{"formula": "Ag3In3SnSb", "sg": "Pm", "case": "+1.2% biaxial strain in the (010) plane", "xc": "DFT (PBE)", "remark": "doubtful", "DOS near EF (about ±0.2 eV) [states/eV per atom]": 0.371}